Calculated properties

compound & space group & theory & absorption cross section per unit volume of a small sphere in water from 400 to 700 nm [μm²/μm³] & absorption cross section per unit volume of a small sphere in water from 700 to 1350 nm [μm²/μm³] \\
\hline
monoclinic Zr3ZnIn & P2_1/m & DFT (r2SCAN) & 14 & 5.1 \\
tetragonal Sn4SbTe3 & I4/mmm & r²SCAN+rVV10 & 8.1 & 2.1 \\
orthorhombic Pt2AuZn6 & Immm & DFT (r2SCAN) & 18 & 3.1 \\
Ni5Cu5Zn2 & C2/m & DFT (r2SCAN) & 18 & 4.4 \\
orthorhombic WMo2 & Cmmm & DFT (r2SCAN) & 9.2 & 4.8 \\
Y2ScRhGa3Si2 & Amm2 & DFT (r2SCAN) & 10 & 3.4 \\
orthorhombic MoCoB & Pnma & DFT (r2SCAN) & 9.9 & 2.7 \\
tetragonal YSc3Cu4 & P4/mmm & DFT (r2SCAN) & 27 & 8.6 \\
tetragonal Sr2RuRhSi2 & P-4m2 & DFT (r2SCAN) & 23 & 8.9 \\
orthorhombic Na2PdPtIn4 & Amm2 & DFT (r2SCAN) & 22 & 4.6 \\
orthorhombic Rh2GaAl & Pmma & DFT (r2SCAN) & 16 & 7.6 \\
tetragonal La2Rh3ZnP4 & P-4m2 & DFT (r2SCAN) & 15 & 7.9 \\
Sr2RhZn3Ga4 & P-4m2 & DFT (r2SCAN) & 21 & 4.3 \\
tetragonal YNi2GaSi & P4/nmm & DFT (r2SCAN) & 24 & 6.9 \\
Tb5Tl3 & I4/mcm & DFT (r2SCAN) & 21 & 6.1 \\
tetragonal Ti3CrRh2 & P4/mmm & DFT (r2SCAN) & 10 & 4.3 \\
rhombohedral Ca4MgNb3N8 & R-3m & DFT (r2SCAN) & 7.8 & 7.6 \\
monoclinic Y4Pt5Zn & C2/m & DFT (r2SCAN) & 17 & 6.2 \\
hexagonal Sr2Zn3In6 & P-62m & DFT (r2SCAN) & 9.8 & 3.6 \\
inverse Heusler Mn2RhGa & F-43m & DFT (r2SCAN) & 13 & 7.9 \\
SrCa2 & P-3m1 & DFT (r2SCAN) & 81 & 6.1 \\
orthorhombic LaAu2Al5 & Immm & DFT (r2SCAN) & 9.5 & 4.1 \\
orthorhombic Y2CuSi3 & Fmmm & DFT (r2SCAN) & 15 & 4.6 \\
tetragonal HfTaAl6 & P4/mmm & DFT (r2SCAN) & 6.9 & 3.7 \\
cubic Nb6BiSb & Pm-3 & DFT (r2SCAN) & 9.9 & 3.6 \\
orthorhombic YMg2Zn & Cmcm & DFT (r2SCAN) & 25 & 3.4 \\
cubic ScNbW4 & F-43m & DFT (r2SCAN) & 9.1 & 2.9 \\
Y4RhIr3 & P4/mmm & DFT (r2SCAN) & 25 & 4.3 \\
Pd3Cu2Zn & P4/mmm & DFT (r2SCAN) & 20 & 4.5 \\
monoclinic La2PdGa2 & C2/m & DFT (r2SCAN) & 23 & 5.9 \\
cubic Lu6Cu23 & Fm-3m & DFT (r2SCAN) & 23 & 3.1 \\
rhombohedral LaIrSi2 & R-3m & DFT (r2SCAN) & 17 & 8.3 \\